DFT results

crystal, symmetry, theory, remark, result
CaMg3Se4, Cm, r2SCAN+D4, -, computed bandgap energy 3.19 eV
LaAg₂Al₂, I4/mmm, DFT (LDA), -, formation enthalpy -0.38 eV per atom
BaInGe, C2/m, mBEEF, doubtful: it includes the strain energy of another functional's geometry, formation enthalpy -0.56 eV per atom
InSbTe4, C2/m, optB88-vdW, -, lowest zone-center optical phonon frequency (negative if imaginary) 42.25 1/cm